| compound | system | functional | remark | result |
|---|---|---|---|---|
| bare C54-TiSi2(001) | reaction Ru(PhEt)(Et-chd) → Ru(PhEt)* + Et-chd* (with further changes of bonds; Ru(PhEt)(Et-chd) = (1-ethyl-1,4-cyclohexadiene)(ethylbenzene)ruthenium), 1.57 nm² cell, gas at 10 Pa | transition-state theory on rev-vdW-DF2//r2SCAN+rVV10 | this method missed its lab check on sticking probabilities; a by-product's leaving isn't counted; a higher saddle may lie on the way; crowded by its periodic images; other bonds change too; the adsorbed molecule has a nearly broken bond; the product can fall back, so it assumes a further step that takes 1 s; the saddle may be that of another motion; the slab has a lower form | common logarithm of the net per-site reaction rate in s⁻¹ at 150 °C, competition from other reactions ignored 0.5; common logarithm of the net per-site reaction rate in s⁻¹ at 250 °C, competition from other reactions ignored 0.3; common logarithm of the net per-site reaction rate in s⁻¹ at 350 °C, competition from other reactions ignored 0.2; common logarithm of the net per-site reaction rate in s⁻¹ at 450 °C, competition from other reactions ignored 0.1 |
| amorphous MoO3 with 4.1 × 10¹⁴ OH/cm² (model of Mo native oxide) | reaction C6H11* + H2 → C6H12 + H* at a full inhibitor layer of 3-hexyne (bound by hexyne + H* → C6H11*; 2.7 per nm²), at a gas pressure of 10 Pa, in a 1.46 nm² simulation cell | transition-state theory on HSE06-D3(BJ)//r2SCAN+rVV10 | r2SCAN+rVV10 missed its lab check on layers' densities and losses; one patch of a glass that a learned potential made; the loss may only thin the layer | common logarithm of the net per-site reaction rate in s⁻¹ at 150 °C, competition from other reactions ignored -16.6; common logarithm of the net per-site reaction rate in s⁻¹ at 250 °C, competition from other reactions ignored -12.7; common logarithm of the net per-site reaction rate in s⁻¹ at 350 °C, competition from other reactions ignored -10.1; common logarithm of the net per-site reaction rate in s⁻¹ at 450 °C, competition from other reactions ignored -8.2 |
| Si(110) surface with each topmost Si atom capped by one hydrogen atom | reaction Si-H* + HfCp(NMe2)3 → Si-Hf(C5H5)(NMe2)2* + HNMe2 (HfCp(NMe2)3 = (cyclopentadienyl)tris(dimethylamido)hafnium), at a gas pressure of 10 Pa, in a 1.25 nm² simulation cell | transition-state theory on ωB97M-V//r2SCAN+rVV10 | r2SCAN+rVV10 missed its lab check on sticking probabilities; a higher saddle may lie on the way | common logarithm of the net per-site reaction rate in s⁻¹ at 150 °C, competition from other reactions ignored -5.3; common logarithm of the net per-site reaction rate in s⁻¹ at 250 °C, competition from other reactions ignored -4.8; common logarithm of the net per-site reaction rate in s⁻¹ at 350 °C, competition from other reactions ignored -4.5; common logarithm of the net per-site reaction rate in s⁻¹ at 450 °C, competition from other reactions ignored -4.2 |
| (2×1)-O/Mo(110) with 1/2 ML of O at 3-fold sites | reaction [C6H5N]H* + Ru(EtCp)2 → [C6H5N]Ru(EtCp)* + EtCpH (Ru(EtCp)2 = bis(ethylcyclopentadienyl)ruthenium) at a full inhibitor layer of aniline (bound by aniline → C6H6N* + ½ H2; 3.9 per nm²), at a gas pressure of 10 Pa, in a 1.82 nm² simulation cell | transition-state theory on r2SCAN+rVV10 | not checked against measurements; from a constrained structure, not a true saddle; the final products' energy is unknown; with estimated vibrations | common logarithm of the net per-site reaction rate in s⁻¹ at 150 °C, competition from other reactions ignored -63.0; common logarithm of the net per-site reaction rate in s⁻¹ at 250 °C, competition from other reactions ignored -51.2; common logarithm of the net per-site reaction rate in s⁻¹ at 350 °C, competition from other reactions ignored -43.1 |
| wurtzite CoO(0001) with 5.7 bridging OH per nm² (a model of cobalt's native oxide), carrying the product of RuCp2 → C10H9Ru* + H* (by C-H scission, and then H2O leaves to the gas, taking the surface's OH with it) | reaction Ru(C5H5)(C5H4)* + H2 → RuH(C5H4)* + CpH, 1.40 nm² cell, gas at 10 Pa | transition-state theory on rev-vdW-DF2//r2SCAN+rVV10 | not checked against measurements; the precursor's own reaction is doubtful; this method nearly closes the oxide's gap | common logarithm of the net per-site reaction rate in s⁻¹ at 150 °C, competition from other reactions ignored -22.1; common logarithm of the net per-site reaction rate in s⁻¹ at 250 °C, competition from other reactions ignored -16.4; common logarithm of the net per-site reaction rate in s⁻¹ at 350 °C, competition from other reactions ignored -12.7; common logarithm of the net per-site reaction rate in s⁻¹ at 450 °C, competition from other reactions ignored -10.1 |
| hydroxylated wurtzite ZnO(0001) (5.6 bridging OH/nm²) | reaction MoCl5 → MoCl4* + Cl* at a full inhibitor layer of (dimethylamino)trimethylsilane (bound by SiMe3(NMe2) + H* → SiC3H9* + C2H7N; 2.8 per nm²), at a gas pressure of 10 Pa, in a 1.44 nm² simulation cell | transition-state theory on HSE06-D3(BJ)//r2SCAN+rVV10 | not checked against measurements; from a constrained structure, not a true saddle; in the adsorbed product the ligand only bridges to the surface; its electronic state is in doubt; the polar slab has an unscreened field; the product can fall back, so it assumes a further step that takes 1 s; the top may be a constrained point on the way into the layer; with estimated vibrations | common logarithm of the net per-site reaction rate in s⁻¹ at 250 °C, competition from other reactions ignored -9.3; common logarithm of the net per-site reaction rate in s⁻¹ at 400 °C, competition from other reactions ignored -10.5; common logarithm of the net per-site reaction rate in s⁻¹ at 550 °C, competition from other reactions ignored -11.2 |
| clean Ru(0001) | reaction Ru(tmm)(CO)3 → C7H5O3Ru* + H* (by C-H scission; Ru(tmm)(CO)3 = tricarbonyl(trimethylenemethane)ruthenium) at a full inhibitor layer of FC6H4NH2 (bound by FC6H4NH2 → C6H5NF* + ½ H2; 2.5 per nm²), less one molecule per cell,, at a gas pressure of 10 Pa, in a 1.57 nm² simulation cell | transition-state theory on rev-vdW-DF2//r2SCAN+rVV10 | not checked against measurements; from a constrained structure, not a true saddle; the rate leaves out the wait in a deeper state, so may be far too fast; the top may be a constrained point on the way into the layer; with estimated vibrations | common logarithm of the net per-site reaction rate in s⁻¹ at 150 °C, competition from other reactions ignored -4.9; common logarithm of the net per-site reaction rate in s⁻¹ at 250 °C, competition from other reactions ignored -4.3; common logarithm of the net per-site reaction rate in s⁻¹ at 350 °C, competition from other reactions ignored -3.8 |
| clean W(110) | reaction WCl5 → WCl4* + Cl* at a full inhibitor layer of butanethiol (bound by BuSH → C4H9S* + ½ H2; 6.1 per nm²), at a gas pressure of 10 Pa, in a 1.48 nm² simulation cell | transition-state theory on rev-vdW-DF2//r2SCAN+rVV10 | not checked against measurements; from a constrained structure, not a true saddle; the adsorbed precursor is ionized, so this holds only at about one per cell; the inhibitors move aside, over an unknown barrier; the product can fall back, so it assumes a further step that takes 1 s; the top may be a constrained point on the way into the layer; with estimated vibrations | common logarithm of the net per-site reaction rate in s⁻¹ at 250 °C, competition from other reactions ignored -27.1; common logarithm of the net per-site reaction rate in s⁻¹ at 400 °C, competition from other reactions ignored -21.2; common logarithm of the net per-site reaction rate in s⁻¹ at 550 °C, competition from other reactions ignored -19.1 |
| hydroxylated monoclinic ZrO2(-111), with 4.5 bridging OH per nm², carrying the product of O-H* + Mo(MeCp)(CO)2(NO) → O-Mo(CO)2(NO)* + MeCpH | reaction Mo(CO)2(NO)* + H2 → MoH(CO)2(NO)* + H* (with that H on an atom that held the fragment), at a gas pressure of 10 Pa, in a 1.33 nm² simulation cell | transition-state theory on ωB97M-V//r2SCAN+rVV10 | not checked against measurements; the product can fall back, so it assumes a further step that takes 1 s; the reference surface relaxed to a lower form | common logarithm of the net per-site reaction rate in s⁻¹ at 150 °C, competition from other reactions ignored -2.2; common logarithm of the net per-site reaction rate in s⁻¹ at 250 °C, competition from other reactions ignored -1.4; common logarithm of the net per-site reaction rate in s⁻¹ at 350 °C, competition from other reactions ignored -1.9; common logarithm of the net per-site reaction rate in s⁻¹ at 450 °C, competition from other reactions ignored -3.0 |
| dimerized (100) face of Si0.5Ge0.5 (2×1 reconstruction, every dimer atom singly H-terminated) | reaction GeCl4 → GeCl3* + Cl* (opening one of the surface's Si-Ge bonds), at a gas pressure of 10 Pa, in a 1.22 nm² simulation cell | transition-state theory on optB88-vdW//r2SCAN+rVV10 | r2SCAN+rVV10 missed its lab check on sticking probabilities; a lower path may exist; an upper limit; one random arrangement of the alloy; other bonds change too; the product can fall back, so it assumes a further step that takes 1 s; the product may have a lower form; with estimated vibrations | common logarithm of the net per-site reaction rate in s⁻¹ at 150 °C, competition from other reactions ignored -12.9; common logarithm of the net per-site reaction rate in s⁻¹ at 250 °C, competition from other reactions ignored -12.8; common logarithm of the net per-site reaction rate in s⁻¹ at 350 °C, competition from other reactions ignored -12.8; common logarithm of the net per-site reaction rate in s⁻¹ at 450 °C, competition from other reactions ignored -12.7 |
| bare Co(0001) | reaction [C4H9O3P]H* + MoCl5 → [C4H9O3P]MoCl4* + HCl at a full inhibitor layer of butylphosphonic acid (bound by BuPO3H2 → PC4H10O3* + ½ H2; 5.4 per nm²), less one molecule per cell,, 1.47 nm² cell, gas at 10 Pa | transition-state theory on rev-vdW-DF2//r2SCAN+rVV10 | not checked against measurements; an upper limit; assumes that the by-product leaves freely; each molecule is taken to wait as the bound ion; from a constrained structure, not a true saddle; its electronic state is in doubt; the adsorbed precursor is ionized, so this holds only at about one per cell; the final products' energy is unknown; the top may be a constrained point on the way into the layer; with estimated vibrations | common logarithm of the net per-site reaction rate in s⁻¹ at 250 °C, competition from other reactions ignored -5.9; common logarithm of the net per-site reaction rate in s⁻¹ at 400 °C, competition from other reactions ignored -4.7; common logarithm of the net per-site reaction rate in s⁻¹ at 550 °C, competition from other reactions ignored -3.9 |
| bare TiN(100) | reaction RuO4 → RuO3* + O* at a full inhibitor layer of diethyl sulfide (bound by Et2S → C2H5S* + C2H5*; 2.2 per nm²), 1.78 nm² cell, gas at 10 Pa | transition-state theory on optB88-vdW//r2SCAN+rVV10 | not checked against measurements; an unconfirmed saddle; its electronic state is in doubt; other bonds change too; with estimated vibrations | common logarithm of the net per-site reaction rate in s⁻¹ at 150 °C, competition from other reactions ignored 4.3; common logarithm of the net per-site reaction rate in s⁻¹ at 250 °C, competition from other reactions ignored 4.2; common logarithm of the net per-site reaction rate in s⁻¹ at 350 °C, competition from other reactions ignored 4.2 |
| amorphous HfO2 surface bearing 6.7 OH groups per nm² | reaction Hf(NMe2)4 → HfC8H24N4(H)* (in which the surface's O-H bond parts, with what it took from the surface in brackets; Hf(NMe2)4 = tetrakis(dimethylamido)hafnium) at a full inhibitor layer of (dimethylamino)dimethyl(3,3,3-trifluoropropyl)silane (bound by SiMe2(C2H4CF3)(NMe2) + H* → SiC5H10F3* + C2H7N; 1.7 per nm²), less one molecule per cell,, at a gas pressure of 10 Pa, in a 1.19 nm² simulation cell | transition-state theory on HSE06-D3(BJ)//r2SCAN+rVV10 | not checked against measurements; a product has no bond to the surface, and might desorb; one patch of a glass that a learned potential made; the product can fall back, so it assumes a further step that takes 1 s; with estimated vibrations | common logarithm of the net per-site reaction rate in s⁻¹ at 150 °C, competition from other reactions ignored -8.0; common logarithm of the net per-site reaction rate in s⁻¹ at 250 °C, competition from other reactions ignored -9.0; common logarithm of the net per-site reaction rate in s⁻¹ at 350 °C, competition from other reactions ignored -10.9 |
| amorphous SiO2 surface bearing 4.1 OH groups per nm² | reaction O-H* + GaMe3 → O-GaMe2* + CH4 (GaMe3 = trimethylgallium) at a full inhibitor layer of (dimethylamino)trimethylsilane (bound by SiMe3(NMe2) + H* → SiC3H9* + C2H7N; 2.8 per nm²), at a gas pressure of 10 Pa, in a 1.45 nm² simulation cell | transition-state theory on r2SCAN+rVV10 | not checked against measurements; one patch of a glass that a learned potential made; the slab has a lower form; with estimated vibrations | common logarithm of the net per-site reaction rate in s⁻¹ at 150 °C, competition from other reactions ignored -14.5; common logarithm of the net per-site reaction rate in s⁻¹ at 250 °C, competition from other reactions ignored -12.3; common logarithm of the net per-site reaction rate in s⁻¹ at 350 °C, competition from other reactions ignored -10.8 |
| amorphous Ta2O5 surface bearing 4.7 OH groups per nm² | reaction O-H* + Ru(cymene)(chd) → O-Ru(chd)(cymene·H)* (Ru(cymene)(chd) = (1,3-cyclohexadiene)(p-cymene)ruthenium), at a gas pressure of 10 Pa, in a 1.27 nm² simulation cell | transition-state theory on optB88-vdW//r2SCAN+rVV10 | r2SCAN+rVV10 missed its lab check on sticking probabilities; a lower path may exist; one patch of a glass that a learned potential made; the product can fall back, so it assumes a further step that takes 1 s; the slab has a lower form; with estimated vibrations | common logarithm of the net per-site reaction rate in s⁻¹ at 150 °C, competition from other reactions ignored -12.3; common logarithm of the net per-site reaction rate in s⁻¹ at 250 °C, competition from other reactions ignored -10.9; common logarithm of the net per-site reaction rate in s⁻¹ at 350 °C, competition from other reactions ignored -11.7; common logarithm of the net per-site reaction rate in s⁻¹ at 450 °C, competition from other reactions ignored -12.4 |
| amorphous InGaZnO4 surface bearing 6.9 OH groups per nm² | reaction O-H* + Ru(PhEt)(Et-chd) → O-Ru(PhEt)(Et-chd·H)* (Ru(PhEt)(Et-chd) = (1-ethyl-1,4-cyclohexadiene)(ethylbenzene)ruthenium), at a gas pressure of 10 Pa, in a 1.16 nm² simulation cell | transition-state theory on rev-vdW-DF2//r2SCAN+rVV10 | this method missed its lab check on sticking probabilities; a lower path may exist; crowded by its periodic images; one patch of a glass that a learned potential made; the product can fall back, so it assumes a further step that takes 1 s; the slab has a lower form | common logarithm of the net per-site reaction rate in s⁻¹ at 150 °C, competition from other reactions ignored -9.4; common logarithm of the net per-site reaction rate in s⁻¹ at 250 °C, competition from other reactions ignored -10.7; common logarithm of the net per-site reaction rate in s⁻¹ at 350 °C, competition from other reactions ignored -11.6; common logarithm of the net per-site reaction rate in s⁻¹ at 450 °C, competition from other reactions ignored -12.3 |